Ni(111) at a terrace loading of 1.2 I/nm², etch step *Ni + *I → NiI(g) (the Ni is an adatom, and takes I from the terrace), in-plane supercell area: 0.83 nm2 by r2SCAN+rVV10 => Bader charge of the reacting I atom at the transition state -0.29 e